DFT results

| Crystal | Space group | Method | Calculated energy band gap [eV] |
|---|---|---|---|
| BiFe₂NaO₆ | R3 | DFT-LDA | 0.00 |